Formula  Space group  Case  Method  Remark  Result
AlIr2ZrCa  I-4m2, #119  -  PBEsol  -  ρλ perpendicular to the c-axis 20.77 10⁻¹⁶ Ω m²; ρ0 × λ (∥ c) 14.19 10⁻¹⁶ Ω m²; ν_VRH 0.377; longitudinal sound velocity vl (polycrystalline) 4.373 km/s; polycrystalline shear wave velocity 1.942 km/s; Debye temperature from elastic constants 241.1 K
hexagonal InGaO3  P63/mmc  -  PBEsol  -  lowest zone-center optical phonon frequency (negative if imaginary) 82.22 1/cm; average κL at 300 K 21.16 W/m·K; κL perpendicular to c at 300 K 21.87 W/m·K; κL,c(300 K) 19.73 W/m·K; κl,avg (300 K, no isotope scattering) 21.25 W/m·K
ZnCaP  C2/m, #12  -  HSE06  -  cell parameter a 9.820 Å; unit cell dimension b 4.074 Å; c 6.542 Å; volumetric mass density 3.526 g/cm3; average nearest-neighbour interatomic distance 2.619 Å; conventional unit-cell parameter β 100.9 deg
CuAgCdGeTe4  I-4  -  HISS  -  CBM effective mass 0.10 mₑ
PtAg3  Pm-3m  -  LAK  -  DOS near EF (about ±0.4 eV) 0.251 states/eV per atom
Ir7NiTa4  C2/m, #12  -  PBEsol  -  volume per atom 15 Å3/atom
Sc6TaO12  R-3  -  PBEsol  -  single-crystal elastic constant C44 69.83 GPa; ν_VRH 0.322; longitudinal sound velocity vl (polycrystalline) 7.215 km/s; polycrystalline shear wave velocity 3.699 km/s; Debye temperature from elastic constants 550.3 K
Al4Cu4W3Cr  I4mm, #107  -  HSE06  -  E_form 0.0 eV atom⁻¹
MgIn2S4  P-42m  on the lattice of MgIn2Se4  BLYP  without LO-TO splitting  top zone-centre optical mode 257 1/cm
CdBa2Te2F2  P-4m2, #115  -  PBEsol  without LO-TO splitting  top zone-centre optical mode 250 1/cm
Sn2Cd2HgTe5  Imm2, #44  -  PET-OMAD-S (machine-learned potential)  -  polycrystalline shear modulus in the Voigt-Reuss-Hill approximation 19.14 GPa; Hill-averaged Young's modulus 50.91 GPa; ν_VRH 0.330; longitudinal sound velocity vl (polycrystalline) 3.152 km/s; polycrystalline shear wave velocity 1.587 km/s; Debye temperature from elastic constants 173.6 K
ScYN2  Cmmm  -  PET-OMAD-S (machine-learned potential)  -  polycrystalline shear modulus in the Voigt-Reuss-Hill approximation 131.6 GPa; Hill-averaged Young's modulus 314.7 GPa; ν_VRH 0.196; longitudinal sound velocity vl (polycrystalline) 8.134 km/s; polycrystalline shear wave velocity 5.002 km/s; Debye temperature from elastic constants 702.9 K
BeHg3TeS3  R3m  -  HSE06  -  calculated smallest valence-to-conduction band gap at the same k-point 1.276 eV
Mg6LaSc  P4/mmm  -  HSE06  -  calculated energy band gap 0.0 eV
CaPbF6  R-3  -  mBJ  -  CBM effective mass 2.15 mₑ
AlInAsSb  P222_1, #17  -  LDA  -  lowest zone-center optical phonon frequency (negative if imaginary) 44.10 1/cm